Computed values

According to r2SCAN+U, Ni2Ge3O8 (space group Cmce, orthorhombic) has a twist of the spin spiral of 204 ° per nm, a period of the spin spiral of 18 Å and an angle from collinear of the spiral's nearest spins that turn of 75 °.